Calculated properties

[HSE06-D3(BJ)//r²SCAN+rVV10] pristine GaN(10-10), etch step CCl4(g) → CCl3 (on 2 Ga) + Cl (on 1 Ga), where the CCl3 is held only through its Cl, with no bond from its C to the surface (CCl4 breaking its C-Cl bond), 0.99 nm² cell (remark: not checked against measurements; a structure isn't fully relaxed; the path was followed in a higher electronic state): activation energy from the adsorbed state = 0.69 eV, transition state energy ETS referenced to the free reactants = -0.17 eV, overall forward barrier (maximum energy rise between any two states in reaction order) = 0.69 eV
[HSE06-D3(BJ)//r²SCAN+rVV10] am-SiO2 with 4.1 F per nm² of surface, ligand transfer F* + NbCl5 → Cl* + NbFCl4, which hands Cl to a top Si atom (originally bonded to 3 O and 1 F), 1.45 nm² cell (remark: r2SCAN+rVV10 missed its lab check on barriers; one patch of a glass that a learned potential made; the surface is metastable, as it has a lower form): activation energy from the adsorbed state = 1.35 eV, apparent activation barrier relative to the separated reactants = 0.58 eV, barrier for the reverse step, starting from the adsorbed products = 0.76 eV, overall activation barrier including product desorption (maximum energy increase from any state to a subsequent one) = 1.35 eV
[HSE06-D3(BJ)//r²SCAN+rVV10] F-terminated α-Al2O3(0001) (15.3 F/nm²), ligand transfer F* + SiBr4 → Br* + SiFBr3, which hands Br to a top Al atom (originally bonded to 3 O and 3 F), 1.37 nm² cell (remark: r2SCAN+rVV10 missed its lab check on barriers; a higher saddle may lie on the way; a surface atom is also pulled from its site): activation energy from the adsorbed state = 3.27 eV, apparent activation barrier relative to the separated reactants = 2.71 eV, barrier for the reverse step, starting from the adsorbed products = 0.98 eV, overall activation barrier including product desorption (maximum energy increase from any state to a subsequent one) = 3.27 eV
[r²SCAN+rVV10] bare Ge(111)-(2×2) surface with adatoms, reaction BCl3(g) → BCl2* + Cl* (dissociative adsorption; BCl2 goes to the Ge rest atom and Cl to the Ge adatom) at an adatom and the nearest rest atom (bare Ge and bare Ge), 1.66 nm² cell (remark: this method missed its lab check on barriers): activation energy from the adsorbed state = 0.41 eV, relative energy of the transition state (zero = separated reactants) = -0.60 eV, reverse reaction barrier = 0.38 eV
[HSE06-D3(BJ)//r²SCAN+rVV10] Si(110) surface with each topmost Si atom bonded to one H atom, etch step (*Si)(*SiH)2Si(NH2) + HF(g) → (*Si)(*SiH)SiF(NH2) + *SiH2 (HF breaking the Si-Si chain bond), 1.25 nm² cell (remark: r2SCAN+rVV10 missed its lab check on barriers): activation energy from the adsorbed state = 2.20 eV, transition state energy ETS referenced to the free reactants = 1.69 eV, activation energy of the reverse reaction = 1.64 eV
[rev-vdW-DF2//r²SCAN+rVV10] clean AlN(10-10), reaction Ga(C2H5)3(g) → Ga(C2H5)2* + C2H5* (dissociative adsorption; Ga(C2H5)2 goes to the N atom and C2H5 to the Al atom) at two top atoms that face each other across a trough (bare Al and bare N), 1.23 nm² cell (remark: r2SCAN+rVV10 missed its lab check on barriers; a higher saddle may lie on the way): activation energy from the adsorbed state = 0.42 eV, relative energy of the transition state (zero = separated reactants) = -1.80 eV, reverse reaction barrier = 0.31 eV
[r²SCAN+rVV10] otherwise clean Si(001)-2×1 with rebonded SB steps, reaction Cl* + H* → HCl(g) (recombinative desorption) at the two atoms of the upper terrace's last dimer (Ge-Cl and Ge-H), 4.73 nm² cell (remark: this method missed its lab check on barriers; a structure isn't fully relaxed; the saddle may be that of another motion; the steps were kept buckled, though a level form with spins is lower in some methods): reaction barrier = 1.83 eV, ΔE‡_rev (adsorbed products) = 0.07 eV, effective energy barrier including the desorption step (largest climb from any state to any later state) = 1.94 eV
[HSE06-D3(BJ)//r²SCAN+rVV10] amorphous Ta2O5 with 4.7 OH per nm², reaction O-Ta(NMe2)4* + H2O → O-Ta(NMe2)3(OH)* + HNMe2 (co-reactant's ligand exchange; following O-H* + Ta(NMe2)5 → O-Ta(NMe2)4* + HNMe2; the grafted Ta is bonded to one O and one OH of the surface), 1.27 nm² cell (remark: r2SCAN+rVV10 missed its lab check on barriers; a barrierless path may exist; one patch of a glass that a learned potential made): activation energy from the adsorbed state = 0.04 eV, relative energy of the transition state (zero = separated reactants) = -0.06 eV, ΔE‡_rev (adsorbed products) = 0.76 eV
[HSE06-D3(BJ)//r²SCAN+rVV10 with a CCSD(T) cluster correction] β-Si3N4(0001) with OH and NH coverages of 6.0 and 6.0 nm⁻², etch step (*N)2(*NH)Si(OH) + HF(g) + NH3(g) → (*N)2SiF(OH)···*NH2 + NH3(g) (HF adding across the Si-N back bond (to *NH), with NH3 as the proton's relay), 1.50 nm² cell (remark: r2SCAN+rVV10 missed its lab check on barriers; a higher saddle may lie on the way; a lower path may exist; a proton is already shared or passed in the adsorbed state; the saddle covers only a later part of the step; the surface is metastable, as it has a lower form): activation energy from the adsorbed state = 1.55 eV, overall Ea (max. rise from any state to a later one, incl. desorption) = 1.76 eV
[rev-vdW-DF2//r²SCAN+rVV10] hydroxylated monoclinic HfO2(-111), with 2.3 terminal OH and 2.3 bridging OH per nm², reaction O-H* + TiF4 → O-TiF3* + HF (first ligand exchange), 1.31 nm² cell (remark: r2SCAN+rVV10 missed its lab check on barriers): activation energy from the adsorbed state = 0.90 eV, transition state energy ETS referenced to the non-interacting reactants = -1.52 eV, ΔE‡_rev (adsorbed products → TS) = 0.55 eV, overall Ea (max. rise from any state to a later state, incl. desorption) = 0.93 eV
[r²SCAN+rVV10] hydroxylated (0001) surface of hexagonal La2O3 with 10.0 OH groups per nm², reaction O-H* + O-Ta(NMe2)4* → (O)2Ta(NMe2)3* + HNMe2 (later ligand exchange; following O-H* + Ta(NMe2)5 → O-Ta(NMe2)4* + HNMe2; the grafted Ta is bonded to one O of the surface), 1.20 nm² cell (remark: this method missed its lab check on barriers): reaction barrier = 0.28 eV, ΔE‡_rev (referenced to an intermediate) = 0.22 eV
[HSE06-D3(BJ)//r²SCAN+rVV10] otherwise clean GaAs(110), strained by +3.0% in its plane, reaction CH3* + H* → CH4(g) (recombinative desorption) at two bonded surface atoms (Ga-CH3 and As-H), 1.44 nm² cell (remark: r2SCAN+rVV10 missed its lab check on barriers; a higher saddle may lie on the way): reaction barrier = 1.67 eV, ΔE‡_rev (adsorbed products) = 1.92 eV
[r²SCAN+rVV10] porous carbon-doped oxide (SiCOH) with a methyl-to-silicon ratio of 2:3 (Si27C18O45H54 supercell), reaction Si-CH3 + H2S → Si-SH + CH4 of one molecule with one Si-CH3 bond, at the bond with the lowest transition state found (remark: barely checked against measurements; the glass is a bond-switching model; probably about 0.2 eV too low, to judge by coupled cluster on molecules): ΔE‡ relative to the molecule's lowest minimum beside the bond = 2.38 eV
[rev-vdW-DF2//r²SCAN+rVV10] H-passivated Ge(001)-(2×1), reaction SnH4(g) + H* → SnH3* + H2(g) (exchange with a surface group; the two bonds swap partners) at a surface Sn atom next to Ge, 2.56 nm² cell (remark: not checked against measurements): activation energy from the adsorbed state = 1.00 eV, relative energy of the transition state (zero = separated reactants) = 0.79 eV, ΔE‡_rev (adsorbed products) = 1.68 eV, effective energy barrier including the desorption step (largest climb from any state to any later state) = 1.00 eV
[HSE06-D3(BJ)//r²SCAN+rVV10] bare wurtzite ZnO(10-10), reaction Ti(OiPr)4 → Ti(OiPr)3* + OiPr* (dissociative adsorption), 1.34 nm² cell (remark: r2SCAN+rVV10 missed its lab check on barriers; a lower path may exist; crowded by its periodic images): activation energy from the adsorbed state = 0.96 eV, relative energy of the transition state (zero = separated reactants) = -2.82 eV, reverse reaction barrier = 0.12 eV